Task: estimate the r2SCAN result for ordered TiPtGe0.5Si0.5 (space group #115).
Answer: calculated band-gap energy 1.08 eV

Task: estimate the HSE06 result for Rb3SeF (space group #221).
Answer: calculated band-gap energy 2.86 eV

Q: What does DD-r2SCANH give for Sr2RuH6 (space group #225) (+3% biaxial strain in the (001) plane, other dimensions held)?
A: The calculated band-gap energy is 4.62 eV.

Q: What does HSE06 give for LaLuP2 (space group #123)?
A: The calculated band-gap energy is 0.00 eV.

Task: estimate the M06-SX result for As2SSe2 (space group #166).
Answer: calculated band-gap energy 1.14 eV
Measurements on As2SSe2 (amorphous) find an optical gap of 1.94 eV.

Q: What does optB86b-vdW give for ordered Mg0.75Hg0.25S (space group #65) (+1.8% shear strain between [100] and [010])?
A: The calculated band-gap energy is 0.21 eV.

Q: What does PBEsol give for Ca2Mg3Au (space group #166)?
A: The calculated band-gap energy is 0.00 eV.

Task: estimate the HSE06 result for LaYBi2O4Se2 (space group #38).
Answer: calculated band-gap energy 2.05 eV

Q: What does HSE06 give for MgZn2Sn3O6 (space group #42)?
A: The calculated band-gap energy is 2.52 eV.

Task: estimate the HSE06 result for Al4AsS3 (space group #139) (+3.6% uniaxial strain along [001]).
Answer: calculated band-gap energy 0.00 eV

Task: estimate the HSE06 result for MgHgSn2P4 (space group I-4).
Answer: calculated band-gap energy 1.31 eV

Task: estimate the HSEsol result for Ba2InSn3 (space group Cm).
Answer: calculated band-gap energy 0.00 eV

Q: What does GW (G₀W₀@r2SCAN) give for ZrSn2O6 (space group P-31m)?
A: The calculated band-gap energy is 5.15 eV.

Q: What does r2SCAN+SOC give for MnSb2 (space group I4/mcm)?
A: The calculated band-gap energy is 0.00 eV.

Q: What does DSH+SOC give for Na3Ag2AuC6 (space group #12)?
A: The calculated band-gap energy is 2.84 eV.

Task: estimate the HSE06 result for defect zincblende Si3P4 (+1.5% biaxial strain in the (110) plane).
Answer: calculated band-gap energy 1.01 eV

Task: estimate the rev-vdW-DF2 result for ordered CdS0.25Se0.5Te0.25 (space group #160) (+1% biaxial strain in the (10-10) plane).
Answer: calculated band-gap energy 0.00 eV

Q: What does HSE06 give for NbWTiC3 (space group #8)?
A: The calculated band-gap energy is 0.00 eV.

Task: estimate the HISS result for BiSbNb2O8 (space group #8).
Answer: calculated band-gap energy 3.79 eV

Q: What does HSE06 give for SnHgS2 (space group #160)?
A: The calculated band-gap energy is 1.16 eV.

Q: What does PBE0-1/3 give for ordered Mg0.75Cd0.25S (space group #115)?
A: The calculated band-gap energy is 4.95 eV.

Q: What does WC give for AgSnGaF6 (space group #143) (+3% biaxial strain in the (0001) plane)?
A: The calculated band-gap energy is 3.50 eV.

Task: estimate the LDA result for CaMgIn2I6 (space group Pm).
Answer: calculated band-gap energy 2.19 eV

Task: estimate the r2SCAN+SOC result for ZrCu2Ga (space group P63/mmc).
Answer: calculated band-gap energy 0.00 eV

Q: What does LDA give for InAlSb2 (space group P-4m2) (+1.6% biaxial strain in the (001) plane)?
A: The calculated band-gap energy is 0.40 eV.

Task: estimate the TASK result for RbInS2 (space group #140) (on the lattice of KInS2).
Answer: calculated band-gap energy 3.61 eV

Task: estimate the B3LYP result for La2Pb2S3OCl2 (space group #6).
Answer: calculated band-gap energy 2.61 eV

Task: estimate the HSE12s result for CoPS (space group Pmn21).
Answer: calculated band-gap energy 1.38 eV
When CoPS (pyrite-type derivative, tetragonal) is measured, the band gap is 0.4 eV (298 K).

Q: What does optB88-vdW give for ordered Hf0.5Ti2.5MoGa2 (space group #12)?
A: The calculated band-gap energy is 0.00 eV.

Q: What does HSE06 give for Pt4Au (space group #166)?
A: The calculated band-gap energy is 0.00 eV.

Task: estimate the HSE06 result for Y6Al2N (space group #225).
Answer: calculated band-gap energy 0.00 eV

Task: estimate the B1WC result for BaMg7O8 (space group #187).
Answer: calculated band-gap energy 3.06 eV